Simulation summary

ordered InAs0.625Sb0.375 (Pmm2), ordered Pmm2 structure with 38% unlike-atom pairs by PBE -> formation energy from the elements -0.18 eV atom⁻¹
TaSnSe4 (P2/m) by PET-OMat-S (machine-learned potential) (remark: doubtful: it includes the strain energy of another functional's geometry) -> formation energy from the elements -0.53 eV atom⁻¹
VSeTe (P-6m2) by PBE (remark: doubtful: it includes the strain energy of another functional's geometry) -> formation energy from the elements -0.44 eV atom⁻¹
TiSn3Se8 (R-3m) by vdW-DF-cx (remark: doubtful: it includes the strain energy of another functional's geometry) -> formation energy from the elements -0.49 eV atom⁻¹
SbGa2N3 (P3m1) by LDA (remark: doubtful) -> formation energy from the elements -0.25 eV atom⁻¹
ordered W0.25Mo0.75Te2 (Pm) by LDA (remark: doubtful: it includes the strain energy of another functional's geometry) -> formation energy from the elements -0.23 eV atom⁻¹
Pt6TaGeSi (P-6) by PBEsol -> formation energy from the elements -0.45 eV atom⁻¹
Ni3Sn (R-3m) by LDA (remark: doubtful: it includes the strain energy of another functional's geometry) -> formation energy from the elements 0.39 eV atom⁻¹; vs expt.: Ni3Sn (MgCd3 type, P63/mmc): formation enthalpy -24.6 kcal/mol, or -0.267 eV/atom (298 K)